Computed values

According to PBEsol+SOC, tetragonal PtAuAl4 [#123] has a ħω_p,a of 7.2 eV and a plasma energy along the c axis of 6.8 eV.
According to DFT-r2SCAN, cubic Nb3Ru [#223] has a plasma energy ħω_p of 4.8 eV, a root-mean-square Fermi velocity of 0.43 ×10⁶ m/s, a N_↑(EF) + N_↓(EF) of 0.81 per eV per atom, an electron–phonon coupling constant λ of 0.53, a transport electron-phonon coupling constant of 0.56 and a median phonon energy weighted by α_tr²F(ω)/ω of 20 meV.
According to DFT-r2SCAN, orthorhombic Y3Ru2Ge3 [#63] has a ħω_p,a of 2.8 eV, a b-axis plasma energy of 1.8 eV and a plasma energy along the c axis of 1.8 eV.
According to PBEsol+SOC, orthorhombic BaIrAl2 [#63] has a ħω_p,a of 3.8 eV, a b-axis plasma energy of 2.0 eV and a plasma energy along the c axis of 3.5 eV.
According to PBEsol+SOC, hexagonal Hf4AlSnC2 [#187] has a ħω_p,a of 4.4 eV and a plasma energy along the c axis of 3.0 eV.
According to PBEsol+SOC, Nb3Au2 [I4/mmm] has a plasma energy ħω_p of 4.3 eV, a root-mean-square Fermi velocity of 0.42 ×10⁶ m/s, a logarithmic average phonon frequency ω_log of 15 meV, a λ-weighted rms phonon frequency √⟨ω²⟩ of 19 meV, an Eliashberg function moment 2∫ω α²F(ω) dω of 170 meV² and an energy below which phonons contribute 50% of the EPC constant λ of 19 meV.
At the DFT-r2SCAN level, Nb [Cccm] shows a plasma energy ħω_p of 5.3 eV, a root-mean-square Fermi velocity of 0.46 ×10⁶ m/s, a logarithmic average phonon frequency ω_log of 12 meV, a λ-weighted rms phonon frequency √⟨ω²⟩ of 16 meV, an Eliashberg function moment 2∫ω α²F(ω) dω of 210 meV² and an energy below which phonons contribute 50% of the EPC constant λ of 14 meV. Measurements on Nb (Im-3m) find a plasma energy of 7.91 eV (from infrared Drude fit, optical).
According to PBEsol+SOC, cubic Laves phase NaAu2 has a plasma energy ħω_p of 5.4 eV, a root-mean-square Fermi velocity of 0.93 ×10⁶ m/s, a logarithmic average phonon frequency ω_log of 8.6 meV, a λ-weighted rms phonon frequency √⟨ω²⟩ of 10 meV, an Eliashberg function moment 2∫ω α²F(ω) dω of 25 meV² and an energy below which phonons contribute 50% of the EPC constant λ of 8.0 meV.